Simulation summary

| Formula | Space group | System | Functional | ΔE_sub [eV] |
|---|---|---|---|---|
| ZnCd5S4Se2 | Pmm2 | Cd-site Hg (Hg_Cd) (next to 2 S and 2 Se), 1 of 20 replaced | r2SCAN | 1.12 |